Computed values

PF3 adsorbed on Si-terminated PtSi(011) (axes b < a < c) carrying 10.1 preadsorbed Si per nm², slab cell with a surface area of 1.58 nm² by rev-vdW-DF2 → F-P bond length within the adsorbate 1.60 Å